Calculated properties

r2SCAN run on TaFePd6 (P4/mmm) finished: highest magnetic moment on any atom = 3.59 μB, μ_0M_s = 0.00 T, absolute value of the spin polarization at EF = 0.00 %, magnetic energy difference ΔE = E_other − EFM (lowest-energy other order) = -42.7 meV per magnetic atom